First-principles data

| Formula | Space group | System | Functional | Remark | Result |
|---|---|---|---|---|---|
| rock-salt YSb | Fm-3m | (001) surface, 15.3 Å film | GGA-PBE | - | DOS within ~0.2 eV of E_F 0.127 states/eV per atom |
| pyrite-type PdAs2(0 0 1) surface | - | 9.1 Å thick film | GGA-PBE | - | DOS within ~0.2 eV of E_F 0.464 states/eV per atom |
| NbMoSe4 | Pmma | sheet, 1 layer | PBE+D3(BJ) | - | DOS within ~0.2 eV of E_F 0.677 states/eV per atom |
| Ni3Pt | - | film, in (111) orientation,, roughly 8 Å in thickness, outermost Pt sites occupied by Fe | GGA-PBEsol | - | DOS within ~0.2 eV of E_F 1.409 states/eV per atom; spin polarization ratio near the Fermi energy -75.73 %; largest local spin magnetic moment μ_spin 3.030 μB |
| Au | - | (111) film, about 12 Å thick | r²SCAN | - | DOS within ~0.2 eV of E_F 0.282 states/eV per atom |
| Ti2C | R-3m | - | PW91 | - | DOS within ~0.2 eV of E_F 0.644 states/eV per atom; mean magnitude of the group velocity on the Fermi surface 2.838 10⁵ m/s |
| TiSi2 | - | film, in (001) orientation,, roughly 11 Å in thickness, outermost Ti sites occupied by V | r²SCAN | - | DOS within ~0.2 eV of E_F 0.521 states/eV per atom |
| B2CTe | P3m1, no. 156 | - | rev-vdW-DF2 | - | DOS within ~0.2 eV of E_F 0.253 states/eV per atom; mean magnitude of the group velocity on the Fermi surface 6.123 10⁵ m/s |
| PtIrSi2(0 1 0) surface | Pmc21, no. 26 | 6.0 Å thick film | LDA | - | DOS within ~0.2 eV of E_F 0.427 states/eV per atom |
| rock-salt TiC | Fm-3m | (110) surface, 6.1 Å film | GGA-PBE | - | DOS within ~0.2 eV of E_F 0.216 states/eV per atom |
| IrO2 | P42/mnm | (100) surface, 9.0 Å film | GGA-PBE | - | DOS within ~0.2 eV of E_F 0.705 states/eV per atom |
| SnMnCa(1 0 0) surface | P4/nmm, no. 129 | 8.9 Å thick film | r²SCAN | not the ground state | DOS within ~0.2 eV of E_F 0.690 states/eV per atom; spin polarization ratio near the Fermi energy -23.83 %; largest local spin magnetic moment μ_spin 3.945 μB |
| rutile VO2 | - | - | GGA-PBE | - | DOS within ~0.2 eV of E_F 0.513 states/eV per atom; spin polarization ratio near the Fermi energy 96.63 %; largest local spin magnetic moment μ_spin 1.051 μB |
| fcc Co(0 0 1) surface | - | 19.1 Å thick film | LDA | - | DOS within ~0.2 eV of E_F 1.251 states/eV per atom; spin polarization ratio near the Fermi energy -67.92 %; largest local spin magnetic moment μ_spin 1.757 μB |
| PtMo | - | film, in (100) orientation,, thickness ≈ 9 Å, indexed as {0001} in the underlying hexagonal cell, Ti substituted for the outermost Mo | GGA-PBE | - | DOS within ~0.2 eV of E_F 1.207 states/eV per atom |
| Ti4ZrN5(0 0 1) surface | I4/m, no. 87 | 6.4 Å thick film | GGA-PBE | doubtful | DOS within ~0.2 eV of E_F 0.450 states/eV per atom |